{"formula": "SnTaS2Se2", "case": "2D sheet, under an in-plane biaxial strain of -1.6%", "xc": "revPBE", "work function [eV]": 5.1}